Computed values

compound & space group & functional & maximum atomic magnetic moment μ$_{max}$ [μB] & magnetisation μ$_{0M}$ [T] & Fermi-level spin polarization magnitude [%] & energy of the lowest non-ferromagnetic order relative to the ferromagnetic state [meV per magnetic atom] \\
\hline
tetragonal CrIrNi$_{2}$ & I$\bar{4}$m2 & DFT-r2SCAN & 2.25 & 0.00 & 0.00 & -10 \\